Computed values

[r2SCAN] GaMo6Ru (space group No. 200): lowest plasmon = 18.28 eV
[r²SCAN with HSE06 band edges] BCa3N3 (space group No. 123), S substituting for N, 1c site at fractional coordinates (0.5, 0.5, 0), growth optimized for forming this defect: formation energy with Fermi level in mid gap = 0.56 eV
[r²SCAN shifted to the HSE06 gap] BaO6RuTi (space group No. 149): refractive index at 589 nm = 1.58
[r2SCAN] a-Al0.9Pr0.1O1.5–GaN interface (remark: a learned potential made the glass): insulator density = 3.436 g/cm³, insulator's optical permittivity = 2.838
[r²SCAN+rVV10] Cl2PuS2Tl2 (space group No. 63): nearest neighbours (Pu–S) = 2.62 Å, nearest neighbours (Pu–Cl) = 2.63 Å, nearest neighbours (Tl–S) = 3.10 Å
[r2SCAN] MnPt2Zn2 (space group No. 65): field gradient Vzz (Pt) = -18.0 ×10²¹ V/m², field gradient's asymmetry (Pt) = 0.60
[r2SCAN] CaBe2Ge2-type As2Pt2Sr: width of hyperbolic range = 0.00 eV
[r²SCAN+rVV10 and r²SCAN] CaMg5Bi4 (space group P-3m1): hole polaron mass = 0.20 m_e